DFT results

At the PET-MAD-S 1.6 (machine-learned potential) level, Ag₃K₂RbSb₂ (R3̄m) shows a bulk modulus K of 20 GPa.

According to PET-OMAD-S (machine-learned potential), Al₄AsBSb₄ (R3m) has a bulk modulus K of 56 GPa.

According to LDA+U, O₈TiZn₆ (Fm3̄m) has a bulk modulus K of 176 GPa.

At the vdW-DF3-opt2 level, Ca₂MgSe₃ (P3̄m1) shows a bulk modulus K of 55 GPa.